DFT results

## CuSeS (space group No. 10)
r2SCAN results
average QTAIM charge of Cu: 0.60 e
average QTAIM charge of Se: -0.23 e
average QTAIM charge of S: -0.36 e

## La4RhPS2 (space group No. 10)
r2SCAN+rVV10 results
ε″ (interband, 3 eV): 9.4
ε″ (interband, 5 eV): 7.8